Simulation summary

Formula  System  Functional  Remark  Result
gas-phase reaction HfCl4 + H2O → HfCl3(OH) + HCl  -  CCSD(T)//PBE0-D3(BJ)  not checked against measurements; the barrier from the reactants' complex may be much higher  HTS − ΣH(separated reactants) at 298 K, one step 14.3 kJ mol⁻¹
gas-phase reaction SnMe3(NiPr2) → SnHMe3 + iPrN=CMe2  -  r2SCAN-D4//PBE0-D3(BJ)  not checked against measurements  single-step enthalpy barrier at 298 K 209.8 kJ mol⁻¹
the gas-phase reaction Hf(NMe2)3(NEtMe) → Hf(NHMe)(NMe2)3 + C2H4  -  CCSD(T)//PBE0-D3(BJ)  not checked against measurements  single-step enthalpy barrier at 298 K 276.0 kJ mol⁻¹
the gas-phase reaction Al(EtCp)I2 → AlHI2 + cyclo[C(CHCH3)CHCHCHCH]  -  CCSD(T)//PBE0-D3(BJ)  the same calculation in ωB97M-V missed its lab check on main-group barriers; a bond opens before this saddle, over an unknown barrier  single-step activation enthalpy at 298 K 186.8 kJ mol⁻¹
gas-phase reaction Ta(NtBu)(NEtMe)3 + H2O → Ta(NtBu)(NEtMe)2(OH) + HNEtMe  -  PBE0-D3(BJ)  not checked against measurements; the reactants first form a complex; the barrier from the reactants' complex may be much higher  HTS − ΣH(separated reactants) at 298 K, one step -11.3 kJ mol⁻¹; entropy change from separated reactants to the transition state of one step (298 K, 1 bar) -167 J/(mol K)
gas-phase reaction MoO2(acac)2 + NH3 → MoO2(NH2)(acac) + Hacac  acac: acetylacetonato  CCSD(T)//ωB97M-V  not checked against measurements; the saddle lies below the separated products; the barrier from the reactants' complex may be much higher  HTS − ΣH(separated reactants) at 298 K, one step 25.9 kJ mol⁻¹
exchange reaction SiH2Cl2(g) + AlCl3(g) → SiHCl3(g) + AlHCl2(g)  -  PBE0-D3(BJ)//ωB97X-D3(BJ)  not checked against measurements  activation enthalpy at 298 K relative to the separated reactants on the singlet surface 51.7 kJ mol⁻¹
the gas-phase reaction ZnMe(OEt) → ZnHMe + MeCHO  -  r2SCAN-D4//PBE0-D3(BJ)  not checked against measurements  single-step enthalpy barrier at 298 K 128.3 kJ mol⁻¹
gas-phase reaction GaMe2(iBu) → GaHMe2 + Me2C=CH2  -  CCSD(T)//PBE0-D3(BJ)  the same calculation in ωB97M-V missed its lab check  single-step enthalpy barrier at 298 K 125.2 kJ mol⁻¹
gas-phase reaction LiCp + H2O → Li(OH) + CpH  -  ωB97M(2)//PBE0-D3(BJ)  not checked against measurements; the saddle lies below the separated products; the barrier from the reactants' complex may be much higher  HTS − ΣH(separated reactants) at 298 K, one step 42.5 kJ mol⁻¹
gas-phase protolysis MnCp2 + N2H4 → Mn(NH2NH)Cp + CpH  -  PW6B95-D3(BJ)//ωB97X-D3(BJ)  the same calculation in ωB97M-V missed its lab check on activation energies; the saddle lies below the separated products; a ground state's spin is unsure  activation enthalpy at 298 K (from separated reactants, sextet path) 74.1 kJ/mol
gas-phase reaction CoCp(CO) + SiH3NHSiH3 → CoH(N(SiH3)2)Cp(CO)  second reactant: a molecular model of an imide bridge; surface modeled: silicon nitride  PW6B95-D3(BJ)//ωB97X-D3(BJ)  not checked against measurements  activation enthalpy at 298 K relative to the separated reactants on the singlet surface 82.7 kJ mol⁻¹
gas-phase oxidative addition Ir(hfac)(CO) + NH3 → IrH(hfac)(NH2)(CO)  hfac: hexafluoroacetylacetonate  r2SCAN-D4//ωB97X-D3(BJ)  the same calculation in ωB97M-V missed its lab check on activation energies  activation enthalpy at 298 K relative to the separated reactants on the singlet surface -92.5 kJ mol⁻¹
gas-phase reaction GeEt4 + HF → GeEt3F + C2H6  -  ωB97M(2)//PBE0-D3(BJ)  not checked against measurements; the barrier from the reactants' complex may be much higher  HTS − ΣH(separated reactants) at 298 K, one step 148.0 kJ mol⁻¹
gas-phase reaction GaMe2Cl + H2O → GaMeCl(OH) + CH4  -  CCSD(T)//PBE0-D3(BJ)  not checked against measurements; the barrier from the reactants' complex may be much higher  HTS − ΣH(separated reactants) at 298 K, one step 63.1 kJ mol⁻¹
gas-phase reaction NiCp2 + HF → NiCpF + CpH  -  ωB97M(2)//PBE0-D3(BJ)  not checked against measurements; far from the other functionals; the barrier from the reactants' complex may be much higher  HTS − ΣH(separated reactants) at 298 K, one step 103.3 kJ mol⁻¹
gas-phase reaction Si(CH3)3(N(CH3)2) + Si(NH2)(OSiH3)3 → Si(CH3)3(NHSi(OSiH3)3) + HN(CH3)2  second reactant: a molecular model of an amino group on oxide; surface modeled: silicon oxynitride  PBE0-D3(BJ)//ωB97X-D3(BJ)  not checked against measurements  activation enthalpy at 298 K relative to the separated reactants on the singlet surface 92.9 kJ mol⁻¹
the gas-phase reaction Al(CH3)3 → Al(CH2)(CH3) + CH4  -  ωB97M-V//PBE0-D3(BJ)  this method missed its lab check on main-group barriers  single-step activation enthalpy at 298 K 322.4 kJ mol⁻¹
gas-phase reaction RuCp2 + Si(OH)(NH2)3 → Ru(OSi(NH2)3)Cp + CpH  second reactant: a molecular model of a silanol on nitride; surface modeled: silicon nitride  PBE0-D3(BJ)//ωB97X-D3(BJ)  not checked against measurements; the saddle lies below the separated products; another of the model's groups binds in the highest saddle, which may lie too low; part of the path wasn't followed, so the barrier may be higher  activation enthalpy at 298 K relative to the separated reactants on the singlet surface 159.6 kJ mol⁻¹
gas-phase reaction Ga(NHMe)3 → GaH(NHMe)2 + HN=CH2  -  CCSD(T)//PBE0-D3(BJ)  not checked against measurements  single-step enthalpy barrier at 298 K 198.0 kJ mol⁻¹
insertion Si(CH3)4(g) + SiH2(g) → CH3SiH2Si(CH3)2CH3(g)  -  PW6B95-D3(BJ)//ωB97X-D3(BJ)  the same calculation in ωB97M-V missed its lab check on activation energies  activation enthalpy at 298 K relative to the separated reactants on the singlet surface 25.8 kJ mol⁻¹
gas-phase metathesis Si(CH3)3(N(CH3)2) + Zn(C2H5)2 → Si(CH2CH3)(CH3)2(N(CH3)2) + Zn(C2H5)(CH3)  -  r2SCAN-D4//ωB97X-D3(BJ)  not checked against measurements  activation enthalpy at 298 K relative to the separated reactants on the singlet surface 145.4 kJ mol⁻¹
gas-phase reaction Ru(C2H5)Cp(CO) + Si(OH)(NH2)3 → RuH(OSi(NH2)3)(C2H5)Cp(CO)  second reactant: a molecular model of a silanol on nitride; surface modeled: silicon nitride  PBE0-D3(BJ)//ωB97X-D3(BJ)  not checked against measurements  activation enthalpy at 298 K relative to the separated reactants on the singlet surface 83.2 kJ mol⁻¹
gas-phase reaction Al(N(CH3)2)2(dmap) → Al(CH3N(CH3)CH2CH(CH2)O)(N(CH3)2) + HN(CH3)2  dmap: 1-dimethylamino-2-propoxide  rev-vdW-DF2//PBE0-D3(BJ)  the same calculation in ωB97M-V missed its lab check on main-group barriers  single-step activation enthalpy at 298 K 198.9 kJ mol⁻¹
the gas-phase reaction NCCHO → HCN + CO  -  r2SCAN+rVV10//PBE0-D3(BJ)  the same calculation in ωB97M-V missed its lab check on main-group barriers  single-step activation enthalpy at 298 K 258.1 kJ mol⁻¹
gas-phase reaction InCl3 + HCOOH → In(HCOO)Cl2 + HCl  -  ωB97M-V//ωB97X-D3(BJ)  this method missed its lab check on activation energies; the saddle lies below the separated products  activation enthalpy at 298 K relative to the separated reactants on the singlet surface -9.1 kJ mol⁻¹
gas-phase oxidative addition CoCp(CO) + H2O → CoHCp(OH)(CO)  -  PW6B95-D3(BJ)//ωB97X-D3(BJ)  the same calculation in ωB97M-V missed its lab check on activation energies  TS enthalpy relative to isolated reactants (triplet surface, T = 298 K) 145.8 kJ mol⁻¹
exchange reaction MoBr4(g) + SiH2Cl2(g) → MoBr3Cl(g) + SiH2BrCl(g)  -  ωB97M-V//ωB97X-D3(BJ)  not checked against measurements  TS enthalpy relative to isolated reactants (triplet surface, T = 298 K) 77.8 kJ mol⁻¹
gas-phase reaction HfCp2Cl2 + Si(OH)3(Si(OH)3) → Hf(Si(OH)3)Cp2Cl + SiCl(OH)3  second reactant: a molecular model of an oxygen vacancy, which is an Si-Si bond; surface modeled: silica  PW6B95-D3(BJ)//ωB97X-D3(BJ)  not checked against measurements; another of the model's groups binds in the highest saddle, which may lie too low  activation enthalpy at 298 K relative to the separated reactants on the singlet surface 99.8 kJ mol⁻¹
gas-phase oxidative addition Ru(C2H5)Cp(CO) + H2O → RuH(C2H5)Cp(OH)(CO)  -  r2SCAN-D4//ωB97X-D3(BJ)  the same calculation in ωB97M-V missed its lab check on activation energies  activation enthalpy at 298 K relative to the separated reactants on the singlet surface 71.5 kJ mol⁻¹
gas-phase reaction Si(CH3)3(NHSi(CH3)3) + Si(OH)(OSiH3)3 → Si(CH3)3(OSi(OSiH3)3) + Si(CH3)3(NH2)  second reactant: a molecular model of a lone silanol; surface modeled: silica  PW6B95-D3(BJ)//ωB97X-D3(BJ)  not checked against measurements  activation enthalpy at 298 K relative to the separated reactants on the singlet surface 47.6 kJ mol⁻¹
silylation channel of the gas-phase SnCl2 + Si2H6 reaction leading to Sn(SiH3)Cl + SiH3Cl  -  r2SCAN-D4//ωB97X-D3(BJ)  not checked against measurements  activation enthalpy at 298 K relative to the separated reactants on the singlet surface 105.7 kJ mol⁻¹